1. Na₂HgO₂ (I4/mmm), oxygen-site vacancy (V(O)): r²SCAN with HSE06 band edges (remark: further charges may be stable) donor level (+1/0) above Ev 1.13 eV, donor level (+1/0) below Ec 1.83 eV
2. RbLiHfS3 (Cmcm), Li on Rb's site: r²SCAN with HSE06 band edges donor level (+1/0) above Ev 0.20 eV, donor level (+1/0) below Ec 2.31 eV
3. Ga₄AlSb₅ (R3m), oxygen atom occupying an antimony lattice site (O(Sb)), Wyckoff site 3a, x = 0, y = 0, z = 0.85: r²SCAN+rVV10 with HSE06 band edges transition level (+1/-1) above Ev 0.26 eV, transition level (+1/-1) below Ec 0.71 eV
4. Mg2NF (I41/amd), interstitial H: HSE06 hybrid DFT transition level (+1/-1) above Ev 2.54 eV, transition level (+1/-1) below Ec 1.06 eV
5. arsenopyrite-type RuSbS, nitrogen atom occupying a sulfur lattice site (N(S)): HSE06 hybrid DFT donor level (+1/0) above Ev 0.36 eV, donor level (+1/0) below Ec 1.18 eV, acceptor level (0/-1) above Ev 0.45 eV, acceptor level (0/-1) below Ec 1.09 eV
6. 3C-SiC (F-43m), Mn on Si's site: HSE06 hybrid DFT donor level (+1/0) above Ev 1.16 eV, donor level (+1/0) below Ec 1.07 eV, acceptor level (0/-1) above Ev 1.64 eV, acceptor level (0/-1) below Ec 0.59 eV, double acceptor level (-1/-2) above Ev 2.15 eV, double acceptor level (-1/-2) below Ec 0.08 eV
7. SrSbS2F (P-1), F vacancy, site 2i at 0.0 0.25 1.0: r²SCAN+rVV10 with HSE06 band edges donor level (+1/0) above Ev 2.02 eV, donor level (+1/0) below Ec 0.04 eV
8. AgCuS (Cmcm), phosphorus atom occupying a sulfur lattice site (P(S)): r²SCAN with HSE06 band edges acceptor level (0/-1) above Ev 0.04 eV, acceptor level (0/-1) below Ec 0.98 eV
9. Ga₅As₃S₃ (Pmm2), oxygen atom occupying an arsenic lattice site (O(As)), 1c (0.5, 0, 0.26): r²SCAN with HSE06 band edges transition level (+1/-1) above Ev 0.89 eV, transition level (+1/-1) below Ec 0.82 eV
10. HfZr₃O₈ (I-42m), niobium atom occupying a zirconium lattice site (Nb(Zr)), Wyckoff position 4d (0, 0.5, 0.25): r²SCAN with HSE06 band edges acceptor level (0/-1) above Ev 4.49 eV, acceptor level (0/-1) below Ec 1.34 eV
11. CdZnTe2 (I-42d), Te on Zn's site: r²SCAN+rVV10 with HSE06 band edges double acceptor level (-1/-2) above Ev 1.40 eV, double acceptor level (-1/-2) below Ec 0.48 eV
12. SrS₃ (P-42₁m), nitrogen atom occupying a sulfur lattice site (N(S)), Wyck. 4e, frac. coords [0.18, 0.68, 0.47]: r²SCAN with HSE06 band edges donor level (+1/0) above Ev 0.70 eV, donor level (+1/0) below Ec 1.89 eV, acceptor level (0/-1) above Ev 1.63 eV, acceptor level (0/-1) below Ec 0.96 eV